Calculations on B2 AlCo in Pm-3m with DFT (LDA) (remark: doubtful) yield a ⟨vF⟩ of 2.930 10⁵ m/s.
Calculations on BC2P in P2221 with DFT-PBE yield a calculated E_gap of 0.78 eV.
Calculations on NbReS4 in P-6m2 with DFT-PBE yield a mean density of states in a window of roughly ±0.2 eV centred on EF of 0.761 states/eV per atom.
With DFT-PBEsol, we obtain for 24R-SiC in R3m (+1.5% biaxial strain in the (0001) plane) a calculated direct gap Eg,dir of 2.698 eV. Measurements on unstrained SiC (3C, F-43m) find a smallest direct gap of 6.0 eV (298 K).
Calculations on Cs2MoLiF6 in Fm-3m with PW91 yield a highest spin moment of any atom of 2.515 μ_B.
Calculations on half-Heusler VFeSb (on the lattice of NbFeSb) with WC yield a GH of 41.65 GPa, a polycrystalline Young's modulus (Hill) of 101.0 GPa, a C11 of 163.9 GPa, a C12 of 5.86 GPa and a C44 of 26.32 GPa.
Calculations on Fe3Ni3Se4 in Cm with DFT-PBEsol yield a volume of 15.7 Å³/atom.
With DFT-r2SCAN, we obtain for PdBi in P63/mmc a mean density of states in a window of roughly ±0.2 eV centred on EF of 0.430 states/eV per atom and a ⟨vF⟩ of 9.116 10⁵ m/s.
Calculations on IrCo3GeSi3 in R3 with DFT-PBE (remark: without LO-TO splitting) yield a highest-frequency Γ mode without LO–TO splitting of 391 cm⁻¹.
Calculations on Co2NiCu in R3m with EAM (force field) yield a B0 of 159 GPa.
With DFT-PBE, we obtain for ordered Ge0.75Si0.25 in P3m1 (-1% uniaxial strain along [0001]) a softest optical mode frequency at q = 0 (negative if unstable) of 58.56 cm⁻¹.
With DFT-r2SCAN, we obtain for HfZr2CN2 in P3m1 a unit-cell edge length a of 3.258 Å, a cell parameter along the c axis of 7.975 Å, a density of 9.084 g/cc and an average distance from each atom to its closest neighbor of 2.286 Å.
With GFN1-xTB (tight binding), we obtain for InGaAlP3 in P3m1 (remark: without LO-TO splitting) a highest-frequency Γ mode without LO–TO splitting of 379 cm⁻¹.
With HSE06@PBE, we obtain for NaNbO3 (sodium niobate) in R3m (+6.75% shear strain between [1-100] and [11-20]) (remark: doubtful: the cells may differ in a second way, such as a distortion that only some of them made, so their differences needn't come from the stated change) a calculated E_gap of 3.91 eV. In the lab, unstrained NaNbO3 (Pbcm) shows a band gap of 3.4 eV (approximate typical value).
Calculations on a two-dimensional structure of PtAsF (+3% uniaxial strain in its plane, at right angles to a shortest lattice vector) with PET-OMat-S (machine-learned potential) yield a softest optical mode frequency at q = 0 (negative if unstable) of 154.1 cm⁻¹.
Calculations on ordered RuNiGe0.75Si1.25 in Pm with MACE-MPA-0 (machine-learned potential) yield a B0 of 166 GPa.
Calculations on ordered CdTe0.25Se0.25S0.5 in Cm with DFT-PBEsol yield a formation energy from the elements of -0.52 eV/atom.
Calculations on Cd4HfSnO8 in P2/m (-1% biaxial strain in the (010) plane) with DFT-PBE yield a longest Cd bond length in the first coordination shell of 2.628 Å and a (010) out-of-plane strain of 0.674 %.
With SevenNet-0 (machine-learned potential), we obtain for LuYAl2O6 in P-3m1 a GH of 80.75 GPa, a polycrystalline Young's modulus (Hill) of 210.1 GPa, a C11 of 246.9 GPa, a C12 of 123.2 GPa, a C13 of 143.2 GPa and a C33 of 275.6 GPa.
With DFT-PBEsol, we obtain for ordered Cs0.5Rb0.5Br in P-3m1 a softest optical mode frequency at q = 0 (negative if unstable) of 45.93 cm⁻¹ and a direction-averaged optical dielectric constant of 2.638.
With DFT-r2SCAN, we obtain for TaW2Co8Ni in Pmm2 (remark: doubtful: it includes the strain energy of another functional's geometry) a formation energy from the elements of 0.03 eV/atom.
Calculations on Sb (antimony) in Im-3m with DFT-PBEsol yield a B0 of 71 GPa. When Sb (R-3m) is measured, the bulk modulus is 41.1 GPa (298 K).
Calculations on FeCo2PtNi4 in P4mm with MACE-MPA-0 (machine-learned potential) yield a formation energy from the elements of -0.05 eV/atom.
Calculations on Mg3Sb2 (magnesium antimonide) in P-3m1 with DFT-PBE yield a formation energy from the elements of -0.37 eV/atom. In experiments on Mg3Sb2 (P-3m1), the formation enthalpy is -68 kcal/mol.